r2SCAN+rVV10 run on C16H12HgN6O4 (space group P-1) finished: ΔE_f = -0.01 eV/atom
r2SCAN+rVV10 run on Y6As3TeSe2 (space group C2/m) finished: ΔE_f = -1.92 eV/atom
r2SCAN run on La2ScAu3Ge4 (space group P-4m2) finished: ΔE_f = -0.75 eV/atom
r2SCAN run on LaMgPd (space group Pmma) finished: ΔE_f = -0.64 eV/atom